{"formula": "monoclinic ordered Al0.75In0.25As0.25Sb0.75", "sg": "Pm", "xc": "DFT (PBEsol)", "incompressibility [GPa]": 54}
{"formula": "tetragonal ordered MgSn0.5Si0.5N2", "sg": "I-4", "case": "neutral native Mg interstitial, 32-atom cell, from the pure elements", "xc": "SCAN", "remark": "doubtful: it includes the strain energy of another functional's geometry", "defect formation energy [eV]": 4.7}
{"formula": "germanium(II) sulfide (GeS)", "case": "neutral Ge-on-S antisite in a sheet, 32-atom cell", "xc": "DFT (r2SCAN)", "ionization energy [eV]": 5.2}
{"formula": "monoclinic Tl3AsSeS2", "sg": "Cm", "xc": "DFT (PBE)", "direction-averaged hole mass m_h (harmonic mean) [m_0]": 0.698}
{"formula": "monoclinic ordered Ge0.7Si0.3", "sg": "Cm", "case": "neutral Ge vacancy defect (site 6 of 7), 30-atom cell", "xc": "DFT (PBEsol)", "average outward displacement of the defect's nearest neighbors [Å]": -0.412, "maximum host-atom displacement [Å]": 0.439}
{"formula": "monoclinic PtP2SnSe6", "sg": "C2", "case": "2D slab, 1 layer", "xc": "HSE06@PBE", "calculated energy band gap [eV]": 1.6}
{"formula": "WSeTe", "sg": "P-6m2", "xc": "mBJ", "calculated largest E_g near the Fermi energy [eV]": 0.694, "calculated HOMO-LUMO gap [eV]": 0.694}
{"formula": "zinc-blende Sn0.5Ge0.5 (110)", "case": "10.8 Å film, hydrogen-capped", "xc": "MS2", "conduction band minimum below the vacuum level [eV]": 3.8}
{"formula": "cubic tellurium (Te)", "sg": "Pm-3m", "case": "(001)-oriented surface, 12.8 Å film", "xc": "DFT (PBE)", "WF [eV]": 4.7, "expt.": "Te (P3121): work function 4.8 eV (photoelectric)"}
{"formula": "manganese thiophosphate (MnPS3)", "case": "2D slab", "xc": "DFT (r2SCAN)", "remark": "not the ground state", "ionization energy [eV]": 5.4}
{"formula": "2H-NbLiS2", "xc": "revPBE", "remark": "doubtful: it includes the strain energy of another functional's geometry", "ΔE_f [eV atom⁻¹]": -1.2}
{"formula": "monoclinic silicon(IV) oxide (SiO2)", "sg": "C2", "case": "Ga atom occupying a Si lattice site (site 2 of 3), 1 in 8", "xc": "DFT (PBEsol)", "remark": "doubtful: it includes the strain energy of another functional's geometry", "substitutional energy [eV]": 5.9}
{"formula": "trigonal Ta2ZrC3 (10-10)", "sg": "P-3m1", "case": "8.3 Å film", "xc": "DFT (PBE)", "remark": "doubtful: it includes the strain energy of another functional's geometry", "specific surface energy [J/m^2]": 3.7}
{"formula": "ordered Mo0.5W0.5S2", "case": "2D slab", "xc": "DFT (r2SCAN)", "conduction band minimum below the vacuum level [eV]": 4.3}
{"formula": "orthorhombic NiIr2Si6 (100)", "sg": "Immm", "case": "3.9 Å film", "xc": "DFT (LDA)", "specific surface energy [J/m^2]": 1.7}
{"formula": "orthorhombic TiTa3 (010)", "sg": "Cmmm", "case": "9.3 Å film", "xc": "DFT (LDA)", "calculated energy band gap [eV]": 0.0}
{"formula": "NbSn2S4Se2", "sg": "P3m1", "case": "Sb substituting for Se (next to 3 Sn), 1 in 8", "xc": "PBE+D3(BJ)", "unit cell dimension a [Å]": 3.595, "c [Å]": 17.77, "average bond length at the dopant site (3 nearest neighbors) [Å]": 2.927, "relative change in volume per atom [%]": 0.432}
{"formula": "trigonal GeBi3SbSe7", "sg": "P3m1", "xc": "rVV10", "calculated HOMO-LUMO gap [eV]": 0.157}
{"formula": "monoclinic NbSbO5", "sg": "Cc", "xc": "DFT (PBE)", "calculated energy band gap [eV]": 2.1}
{"formula": "trigonal In3Ni2 (0001)", "sg": "P-3m1", "case": "10.7 Å film", "xc": "DFT (PBEsol)", "remark": "doubtful: it includes the strain energy of another functional's geometry", "specific surface energy [J/m^2]": 1.3}
{"formula": "hexagonal-diamond germanium (10-10)", "sg": "P6_3/mmc", "case": "6.9 Å film, hydrogen-capped", "xc": "DFT (PBE)", "remark": "doubtful: it includes the strain energy of another functional's geometry", "surface energy referenced to the bulk and molecular H2 [J/m^2]": 0.320}
{"formula": "rosiaite-type calcium metaantimonate (11-20)", "case": "7.9 Å film", "xc": "revTPSS", "ionization energy [eV]": 7.2}
{"formula": "orthorhombic titanium monosilicide (TiSi)", "sg": "Cmmm", "case": "(010)-oriented surface, 6.3 Å film", "xc": "DFT (PBE)", "mean nearest-neighbour (NN) spacing [Å]": 2.643, "height difference between the highest and lowest nuclei in the film [Å]": 4.181, "smallest interatomic separation [Å]": 2.642}
{"formula": "rock-salt titanium(IV) carbide", "sg": "Fm-3m", "case": "neutral native C interstitial, 32-atom cell", "xc": "DFT (r2SCAN)", "average DOS within approximately ±0.4 eV of the Fermi level [states/eV per atom]": 0.163}
{"formula": "CoRhAl6", "sg": "P-6m2", "case": "Zn substituting for Al (next to 3 Rh), 1 in 24", "xc": "DFT (PBE)", "unit cell dimension a [Å]": 4.222, "c [Å]": 7.681, "average bond length at the dopant site (3 nearest neighbors) [Å]": 2.492, "relative change in volume per atom [%]": -0.027}
{"formula": "monoclinic InAgI4", "sg": "P2/m", "xc": "PBE+D3", "lowest zone-centre optic mode frequency (negative when imaginary) [cm^-1]": 41.37}
{"formula": "monoclinic ordered Ga1.5Al0.5AsBi", "sg": "Cm", "xc": "DFT (PBE)", "smallest interatomic separation [Å]": 2.503}
{"formula": "rhombohedral ZrHfAl4C5", "sg": "R3m", "case": "B atom occupying a C lattice site (site 4 of 5), 1 in 15", "xc": "rev-vdW-DF2", "average DOS within approximately ±0.4 eV of the Fermi level [states/eV per atom]": 0.210}
{"formula": "rock-salt YN", "sg": "Fm-3m", "case": "(001) surface, 12.1 Å film", "xc": "RPBE", "ionization energy [eV]": 3.0}
{"formula": "Hf2TiN3", "sg": "Immm", "case": "Ta substituting for Hf, 10% Ta", "xc": "DFT (PBE)", "average DOS within approximately ±0.4 eV of the Fermi level [states/eV per atom]": 0.392}
{"formula": "C40 niobium disilicide (0001)", "sg": "P6_222", "case": "8.8 Å film", "xc": "DFT (PBE)", "WF [eV]": 4.0, "expt.": "NbSi2 (P6222): work function 4.18 eV (298 K)"}
{"formula": "orthorhombic InNiPdSb (100)", "sg": "Pmn2_1", "case": "5.5 Å film", "xc": "DFT (PBEsol)", "average DOS within approximately ±0.2 eV of the Fermi level [states/eV per atom]": 0.553}